Calculated properties

| crystal | system | method | remark | shift of the top interface's electron barrier from the stoichiometric interface's [eV] |
|---|---|---|---|---|
| orthorhombic (Pca2_1) HfO2(001) ferroelectric capacitor with Ti-terminated TiN(111) electrodes at zero bias | 8 cation planes thick, rock-salt TiN strained to fit the film, abrupt single-domain model, polarization counted from cubic fluorite, with 1/2 O removed and 1/2 F added for each outermost cation at its top interface, polarized away from the top interface | RPBE on r2SCAN+rVV10 geometries | not checked against measurements | 0.17 |
| short-circuited Pt(111)/wurtzite AlN(0001)/Pt(111) capacitor | 8 cation planes thick, fcc Pt strained to fit the film, abrupt single-domain model, with 2/3 N added for each outermost cation at its top interface, polarized away from the top interface | TASK on r2SCAN+rVV10 geometries | not checked against measurements; an electrode reconstructed; an electrode reconstructed in the reference capacitor | 0.28 |